Task: estimate the r2SCAN meta-GGA result for chalcopyrite zinc silicon diphosphide in I$\bar{4}$2d, No. 122.
Answer: ρ 3.41 g/cm³, formation energy ΔE$_{cp}$ relative to the most competing phases -156 meV atom⁻¹ and crystal binding energy relative to isolated atoms 3.63 eV per atom
Experimentally, it has a density of 3.39 g/cm³ (X-ray).

Task: estimate the PBEsol, with HSE06's band energies result for tetragonal B1 Be2 Cu1 S4 in I$\bar{4}$, No. 82 (carriers: electrons).
Answer: mobility of electrons along the most favourable axis, calculated with full matrix elements 410 cm² V⁻¹ s⁻¹, basal-plane electron mobility (tetragonal, trigonal or hexagonal crystal) 400 cm² V⁻¹ s⁻¹, electron mobility μ$_n$ parallel to c (tetragonal, trigonal or hexagonal symmetry) 140 cm² V⁻¹ s⁻¹, n-type weighted mobility μ$_n$(m$_d$*/m$_0$)^(3/2) 200 cm² V⁻¹ s⁻¹, electron momentum relaxation time 110 fs and thermopower magnitude at an electron density of 10¹⁸ cm⁻³ from the same model 400 μV K⁻¹